Computed values

compound & system & theory & remark & ¹⁷O quadrupolar coupling constant C_Q [MHz] \\
\hline
a-InGaZnO4 (cooling rate 270 K/ps) & O atom (bonded to 3 Ga; to 1 In and 3 Ga without the defect; 3.38 Å from the defect) at an O vacancy (charge +2; the missing O was bonded to 1 In and 2 Ga; nearest metals Ga at 2.1 Å, In at 2.2 Å, Ga at 2.4 Å, Zn at 3.0 Å and Ga at 3.0 Å) & LAK on r²SCAN geometries & such values missed their lab check; a learned potential made the glass; includes a lasting rearrangement of the glass & 3.95 \\